Computed values

WNbS₃Te [P3m1], substitutional I on the Te site, under +0.8% of biaxial strain in the (0001) plane (on the ordered crystal's own axes), 1 in 4 by rev-vdW-DF2 (remark: doubtful) → density of states within about 0.4 eV of the Fermi energy 0.332 states/eV per atom
RuCoSi [P-62m], Ni substituting for Ru, 16.7% Ni by LAK → density of states within about 0.4 eV of the Fermi energy 0.592 states/eV per atom, spin polarization near the Fermi level -37.25 %, cell spin magnetic moment 12.79 Bohr magnetons, maximum spin magnetic moment on a single atom 1.785 Bohr magnetons
WHfO₅ [Pm], neutral H interstitial defect, under -1% of biaxial strain in the (001) plane (on the ordered crystal's own axes), 28-atom cell by PBEsol → density of states within about 0.4 eV of the Fermi energy 0.044 states/eV per atom
Hf₂Al₄C₅ [R3̄m], substitutional In on the Al site (site 1 of 2), 25% In by BLYP → density of states within about 0.4 eV of the Fermi energy 0.126 states/eV per atom
Zr₂HfCN₂ [P3m1] by r2SCAN+rVV10 → density of states within about 0.4 eV of the Fermi energy 0.272 states/eV per atom
Ta₂Hf₂ZrN₅ [Imm2] by PBE → density of states within about 0.4 eV of the Fermi energy 0.370 states/eV per atom
SnMg₆As [Amm2], substitutional Ag on the Mg site (next to 10 Mg and 2 Sn), 8.33% Ag by PBEsol → density of states within about 0.4 eV of the Fermi energy 0.359 states/eV per atom
ordered Si₂.₅Ge₁.₅C [Cm], substitutional Ga on the Si site (site 3 of 5), 1 in 15 by r2SCAN → density of states within about 0.4 eV of the Fermi energy 0.127 states/eV per atom
TaGe2 [P3212], neutral Ge vacancy, 27-atom cell by r2SCAN → density of states within about 0.4 eV of the Fermi energy 0.304 states/eV per atom
Mo₆SbS₈ [R3̄], substitutional Cl on the S site (next to 4 Mo), 12.5% Cl by PBEsol (remark: doubtful: the average over energy may be far from the value at the Fermi level itself, and can even change the other way) → density of states within about 0.4 eV of the Fermi energy 0.222 states/eV per atom
ReSSe [P-6m2] by PBE → density of states within about 0.4 eV of the Fermi energy 0.765 states/eV per atom
B2 AuLu by PBE → density of states within about 0.4 eV of the Fermi energy 0.522 states/eV per atom
4H-Ag [P63/mmc], Pt substituting for Ag (site 1 of 2), 25% Pt by LDA → density of states within about 0.4 eV of the Fermi energy 0.354 states/eV per atom
Nb2CSn MAX phase [P63/mmc] by PBEsol → density of states within about 0.4 eV of the Fermi energy 0.485 states/eV per atom
TiZr₃HfN₅ [R3m], substitutional C on the N site (site 1 of 5), 20% C by revTPSS → density of states within about 0.4 eV of the Fermi energy 0.320 states/eV per atom
CaN₂ [I4/mmm], substitutional C on the N site, 1 in 16 by PBEsol → density of states within about 0.4 eV of the Fermi energy 0.426 states/eV per atom
Ru₂YSi₂ [I4/mmm], substitutional Ce on the Y site, 1 in 5 by PBE → density of states within about 0.4 eV of the Fermi energy 0.763 states/eV per atom
Nb₂VN₃ [P6̄2m] by SCAN → density of states within about 0.4 eV of the Fermi energy 0.132 states/eV per atom
AuPt₃Sr₄As₄ [Pmm2], neutral vacancy on the As sublattice (site 3 of 4), 24-atom cell by PBEsol → density of states within about 0.4 eV of the Fermi energy 0.458 states/eV per atom
Heusler AlMn₂V [Fm3̄m], substitutional Zn on the Al site, 1 in 8 by PBEsol (remark: doubtful) → density of states within about 0.4 eV of the Fermi energy 0.690 states/eV per atom, spin polarization near the Fermi level -73.64 %, cell spin magnetic moment 16.75 Bohr magnetons, maximum spin magnetic moment on a single atom 1.459 Bohr magnetons
Lu2IrAgBi2 [R3m], Pd substituting for Ag, 1 in 4 by PBEsol → density of states within about 0.4 eV of the Fermi energy 0.177 states/eV per atom
Cu₂Ru₂ZrY [P3m1] by r2SCAN → density of states within about 0.4 eV of the Fermi energy 0.824 states/eV per atom
B2 ScAg [Pm-3m], Ta substituting for Sc, 1 in 16 by PBE → density of states within about 0.4 eV of the Fermi energy 1.053 states/eV per atom
Os [Cmcm] by r2SCAN → density of states within about 0.4 eV of the Fermi energy 0.599 states/eV per atom